Simulation summary

When one H2 molecule in amorphous Si2N2O network (most stable location in one simulation box, center-to-nearest-atom distance in undisturbed glass: 3.18 Å, shortest contact: H···O 2.82 Å) is calculated with r²SCAN on r²SCAN+rVV10 geometries (remark: not checked against measurements; a learned potential made the glass), the dissolution energy (referenced to the free gas, negative if favorable) is -0.07 eV.
When bond scission in a free Mg(NCO)2 molecule to form Mg(NCO) and NCO is calculated with r²SCAN-D4//ωB97X-D3(BJ) (remark: not checked against measurements), the BDE at 0 K is 4.57 eV.
When a substitutional copper dopant in zirconium (Zr) (P63/mmc) is calculated with RPBE on r²SCAN geometries (remark: not checked against measurements), the heat of solution of Cu from bulk copper is 0.39 eV.
When one Cr atom on free-standing 1L 1H-MoS2 with a 21.8°-misoriented 5-7 tilt boundary with S-S bonds (at the saddle point for penetration through the sheet) is calculated with r²SCAN+rVV10, the energy required to deform the sheet is 1.76 eV.
We ran DD-RSH-CAM on a substitutional hafnium impurity at the lithium site in ferroelectric lithium niobate (R3c) (remark: this charge state isn't settled) and found that its shortest Hf–O bond length, q = +3 is 2.03 Å, its off-centre displacement of the Hf atom at charge +3 is 0.03 Å, its shortest Hf–O bond length, q = +2 is 2.02 Å and its off-centre displacement of the Hf atom at charge +2 is 0.02 Å.
We ran ωB97X-D3(BJ) on the gas-phase reaction SiCl3(CH2CH2CH3) + SiH3OH → SiCl2(OSiH3)(CH2CH2CH3) + HCl (second reactant: a molecular model of a lone silanol, in its smallest model; surface modeled: silica) and found that its activation entropy at 298 K and 1 bar relative to the separated reactants on the singlet surface is -185.6 J/(mol K) and its zero-point energy correction to the activation enthalpy from separated reactants (singlet pathway) is 2.8 kJ mol⁻¹.
We ran ωB97M-V/SMD//B3LYP-D4 on the fourth transition state in the aqueous cleavage of the Si-N bond of Si(NH2)(OH)2-N(SiH3)2 (a cluster model of silicon nitride) by water (helped by H3PO4) (3 further explicit waters, etchant at 1 mol/L, associative path; at this point: Si-N breaks) and found that its WBI(Si–N_leaving) is 0.21, its IAO charge on the central Si atom is 1.87 e and its IAO charge on the leaving N is -1.14 e.
We ran r²SCAN on molybdenum disilicide (MoSi2) (I4/mmm) (C11b-type structure, fully relaxed shear deformation in the (110)[1-11] system) and found that its relative volume change at 21% shear strain is 2.5 %, its relative volume change at 24.5% shear strain is 3.3 %, its relative volume change at 28% shear strain is 4.2 % and its relative volume change at 31.5% shear strain is 5.2 %.
When an unsupported ultrathin film of rutile-phase GeO2 (P42/mnm) consisting of 16 cation planes parallel to (001) (adsorbate-free) is calculated with one-shot HSE06 on r²SCAN+rVV10 orbitals and geometries (remark: not checked against measurements), the surface formation energy (mean of both faces) is 2.19 J/m² and the ΔE vs. bulk rutile (P42/mnm) is 330.9 meV per cation.
When the gas-phase dissociation ZnMeF → ZnF + CH3 is calculated with CCSD(T)//ωB97X-D3(BJ) (remark: not checked against measurements), the BDE at 0 K is 3.34 eV.
When a free-standing (011) film of 8 cation layers cut from polar orthorhombic (Pca21) HfO2 (polar axis c, 1×2 cell, with 3 × (OH⁻ added on the positive face and H⁺ added on the negative face) per 74 Å² cell) is calculated with r²SCAN+rVV10 (remark: not checked against measurements; it may have no barrier to the lower form; only metastable), the percent change in the distance between cation planes 7 and 8 with respect to the bulk (counting from the positively polarized surface) is -6.2 %.
When FC6H4NH2 adsorbed on methylated a-SiO2 representing SiOCH, with surface densities of 2.8 nm⁻² for Si-CH3 and 1.4 nm⁻² for OH (surface cell area 1.45 nm²) is calculated with optB88-vdW//r²SCAN+rVV10 (remark: not checked against measurements; one patch of a glass that a learned potential made; the slab may have a lower form), the molecular ΔE_ads (negative for binding) is -1.15 eV.
When gaseous SiMe⁻ (triplet, anion of: methylsilicon) is calculated with B2GP-PLYP-D3(BJ)//ωB97X-D3(BJ) (remark: the singlet is spin-contaminated, so the true gap is probably about twice this), the singlet–triplet electronic energy gap (E_S − E_T) is 0.22 eV.
When an O atom (neighbours Ga at 1.87 Å (which has 4 O), Ga at 1.96 Å (3 O), Zn at 2.05 Å (4 O), Zn at 2.08 Å (4 O); 2.88 Å from the defect) at an O vacancy (charge +1; the missing O was bonded to 1 Ga and 2 Zn; nearest metals Ga at 1.7 Å, Zn at 2.0 Å, Zn at 2.1 Å, Zn at 2.9 Å and Zn at 3.8 Å) in amorphous Ga-Zn oxide (Ga:Zn = 1:1) is calculated with LAK on r²SCAN geometries (remark: a learned potential made the glass; this form is never the stable one in HSE06), the s-projected atomic spin population (PAW sphere) is 0.004 electrons and the atomic p spin population (PAW sphere) is 0.040 electrons.
We ran GGA-PBEsol on anatase TiO2 with 2 B for Ti and 1 O vacancy in 16 formula units (lowest arrangement found, stress-free, space group P-1, the ideal anatase cell's axes a ≤ b, single domain at 0 K and fixed strain) (remark: the same calculation in r2SCAN+rVV10 missed its lab check) and found that its dielectric constant along a between fields of ±1 MV/cm is 41.3, its dielectric polarisation induced along a by a 1 MV cm⁻¹ field is 3.57 μC cm⁻² and its energy storage density at 1 MV/cm along the a axis is 1.78 J/cm³.
We ran r²SCAN ΔSCF on r²SCAN+rVV10 geometries on a C atom (bonded to H, C and N, and to Ir of the surface; one of 2 alike) of intact adsorbed pyrrole on pristine iridium (111) substrate (adsorbed at an areal density of 0.98/nm²) (remark: not checked against measurements) and found that its core-level C 1s binding-energy shift (relative to C bonded to H, N and C in gaseous pyrrole, after adding the adsorbate-free surface's work function) is 0.21 eV, its initial-state part of the C 1s shift (relative to C bonded to H, N and C in gaseous pyrrole, after adding the adsorbate-free surface's work function) is 3.17 eV and its final-state (screening) part of the C 1s shift (relative to C bonded to H, N and C in gaseous pyrrole, after adding the adsorbate-free surface's work function) is -2.96 eV.
We ran r²SCAN on a substitutional gallium impurity at the silicon site neighboring a silicon-site vacancy in zinc-blende GeSi (F-43m) (ordered-alloy cell, N↑ − N↓ equivalent to 0 μB with defect charge +1 and 1 μB with defect charge 0) (remark: the same atoms are lower as another defect; one charge would lose its carrier to a band) and found that its mass-weighted displacement ΔQ between charge states +1 and 0 is 4.63 amu^½ Å and its largest single-atom relaxation between charge states +1 and 0 is 0.42 Å.
When CH3C(CH3)NCCHN* → CH3C(CH2)NCCHN* + H* on Al/Co-terminated CoAl(110) is calculated with rev-vdW-DF2 (remark: not checked against measurements), the ΔE of reaction with adsorbates at infinite separation is -0.21 eV.
When gaseous BMe2(NSi2H6) (name: (disilylamino)dimethylborane) is calculated with ωB97X-D3(BJ), the boron–carbon distance (centre to ligand) is 1.585 Å, the distance between B and N is 1.437 Å, the angle subtended at B by two C atoms is 118 deg and the angle subtended at B by C and N is 121 deg.
When ligand dissociation on N/Ti-terminated TiN(100) (*Ti(cyclo[CCHCHCHCHCH])(C6H6) → *Ti(C6H6) + *cyclo[CCHCHCHCHCH]) is calculated with RPBE//rev-vdW-DF2 (remark: this method puts whole depositions too far uphill), the ΔE of reaction with adsorbates at infinite separation is 0.44 eV.
We ran r²SCAN-D4//ωB97X-D3(BJ) on dissociative electron capture by gaseous InF3(C2H4) to give InF2(C2H4) + F⁻ (remark: not checked against measurements) and found that its thermochemical threshold at 0 K is 1.31 eV.
When the reaction Na-O + H2O → Na-OH + H-O of one molecule with one Na-O bond in amorphous Na2Si2O5 network (one Na–O bond (2.48 Å, chosen for a low saddle-point energy), Na under attack 4-fold coordinated by O, leaving O shared by 1 Si and 3 Na at 96°, 120° and 121° to the bond) is calculated with r²SCAN on r²SCAN+rVV10 geometries (remark: not checked against measurements; a learned potential made the glass; other bonds change too; the search is unsure in glasses with a metal; includes a lasting rearrangement of the glass), the insertion energy of the intact molecule from the gas phase to a site beside the bond in the empty glass is -1.07 eV.
We ran DD-RSH-CAM on interstitial carbon in aluminum antimonide (AlSb) (F-43m) (remark: a lower state may be missing; spin-orbit coupling matters here, and is left out; this method missed its lab check) and found that its transition level ε(+/0) measured from the VBM is 0.26 eV and its donor ionization energy (+/0) is 1.53 eV.
When an In atom (neighbours O at 2.12, 2.15, 2.16, 2.20, 2.25 and 2.49 Å; nearest metal Zn at 3.04 Å; 5.0 Å from the defect) at an O vacancy (charge +1; the missing O was bonded to 3 In; nearest metals In at 2.1 Å, In at 2.5 Å, In at 2.6 Å, In at 3.1 Å and In at 3.3 Å) in amorphous In-Zn-O with In:Zn = 5:1 is calculated with HSE06 on r²SCAN geometries (remark: a learned potential made the glass; it may ionize in a larger cell; this form is never the stable one in HSE06), the s-projected atomic spin population (PAW sphere) is 0.004 electrons, the atomic p spin population (PAW sphere) is 0.000 electrons and the on-site d spin population (PAW sphere) is 0.000 electrons.